{"formula": "amorphous Hf0.5Zr0.5O2 on amorphous SiO2", "case": "Zr atom (bonded to 6 O at 2.01 to 2.47 Å; 4.5 Å from the defect's centre; 6.1 Å into the amorphous Hf0.5Zr0.5O2 from the interface) at interstitial H (charge -1; 3.0 Å into the amorphous Hf0.5Zr0.5O2 from the interface) in a stack", "xc": "r2SCAN ΔSCF on HSE06 geometries", "remark": "atoms' shifts narrowly missed their lab check; one small model of the interface", "Zr 3d core-level shift relative to the same atom in the defect-free structure [eV]": -0.13}